Calculated properties

Within HSE, a (110)-oriented film of GaAgAuSc (thickness ≈ 9 Å, Zn substituted for the outermost Ag) is found to have a density of electronic states g(E) within roughly 0.2 eV on either side of the Fermi level of 0.341 states/eV per atom.

B4NP2As (Cm) was studied in TM, where its density of electronic states g(E) within roughly 0.2 eV on either side of the Fermi level equals 0.058 states/eV per atom.

Within r2SCAN+D3(BJ), a freestanding sheet of LaTe2S (Cmcm) (2 layers thick) is found to have a density of electronic states g(E) within roughly 0.2 eV on either side of the Fermi level of 0.160 states/eV per atom.

Within GGA-PBEsol, Co2CeGe2 (I4/mmm) (remark: doubtful) is found to have a density of electronic states g(E) within roughly 0.2 eV on either side of the Fermi level of 1.340 states/eV per atom and a degree of spin polarisation around EF of 10.12 %.

Within optB86b-vdW, V2WSi6 (C222) is found to have a density of electronic states g(E) within roughly 0.2 eV on either side of the Fermi level of 0.463 states/eV per atom.

A (110) film of Y3Pt2Ni (about 12 Å thick ({110} on the underlying cubic axes), with Co for the outermost Pt) was studied in HSE, where its density of electronic states g(E) within roughly 0.2 eV on either side of the Fermi level equals 0.627 states/eV per atom.

The (100) surface of LaNb2Al4 (I4/mmm) (10.5 Å film) was studied in r2SCAN+SOC, where its density of electronic states g(E) within roughly 0.2 eV on either side of the Fermi level equals 0.664 states/eV per atom.

Within DFT-LDA, Al3Ni2CoZr3 (P-62m) is found to have a density of electronic states g(E) within roughly 0.2 eV on either side of the Fermi level of 0.735 states/eV per atom.

Within HSE, AlGaNAs (P2221) is found to have a density of electronic states g(E) within roughly 0.2 eV on either side of the Fermi level of 0.102 states/eV per atom.

Within r2SCAN+SOC, the Al2NbHf3C2(11-20) surface (P3m1) (8.0 Å thick layer) is found to have a density of electronic states g(E) within roughly 0.2 eV on either side of the Fermi level of 0.542 states/eV per atom.

Within PBEsol+SOC, the Cu2UAs2(11-20) surface (P-3m1) (6.0 Å thick layer) is found to have a density of electronic states g(E) within roughly 0.2 eV on either side of the Fermi level of 1.113 states/eV per atom, a maximum spin magnetic moment on a single atom of 1.985 μB and a magnitude of the largest atomic orbital magnetic moment of 2.619 μB.

CoCeGeH (P4/nmm) was studied in GGA-PBEsol, where its density of electronic states g(E) within roughly 0.2 eV on either side of the Fermi level equals 1.306 states/eV per atom.

the GaNi2Ge2(1 0 0) surface (Pmmn) (8.0 Å thick layer) was studied in r2SCAN+rVV10, where its density of electronic states g(E) within roughly 0.2 eV on either side of the Fermi level equals 0.375 states/eV per atom.

the Pt2Rh4Sc2B(1 0 1) surface (I4/mmm) (9.2 Å thick layer) was studied in GGA-PBEsol, where its density of electronic states g(E) within roughly 0.2 eV on either side of the Fermi level equals 1.046 states/eV per atom.

the Ru2CeP2(1 0 0) surface (I4/mmm) (4.0 Å thick layer) was studied in GGA-PBEsol, where its density of electronic states g(E) within roughly 0.2 eV on either side of the Fermi level equals 1.000 states/eV per atom.

Within GGA-PBEsol, Sc3PTe (P21/m) is found to have a density of electronic states g(E) within roughly 0.2 eV on either side of the Fermi level of 0.866 states/eV per atom, a Hill-averaged shear modulus GH of 43.93 GPa, a modulus of elasticity (Hill average) of 112.0 GPa, a VRH Poisson's ratio of 0.275, a polycrystalline longitudinal sound velocity of 5.519 km/s and a S-wave velocity of the polycrystalline material of 3.074 km/s.